Calculated properties

Crystal	Space group	System	Theory	Remark	Result
In3AlN4	P3m1	neutral In vacancy (site 3 of 3), 32-atom cell	DFT-LDA	doubtful: the moment doesn't fit the electron count, so bands are partly filled on this k-mesh	net spin moment of the cell 2.86 μB; largest spin moment on one atom 0.453 μB
TaSi2C2Sn(11-20) slab	P3m1, #156	9.3 Å film	r2SCAN meta-GGA	-	density of states within about 0.2 eV of the Fermi level 0.244 states/eV per atom
C40 TaSi2	P6422	(0001) surface, 6.6 Å film	GGA-PBE	-	mean distance to the nearest neighbour 2.607 Å; distance between the film's outermost nuclei 4.548 Å; shortest distance between two atoms 2.557 Å
ordered Mg0.4Zn0.6S	R3m, #160	Sb_Mg (site 2 of 2), 1 in 8	AM05	-	theoretical widest gap near the Fermi level 1.333 eV; theoretical gap between filled and empty levels 0.000 eV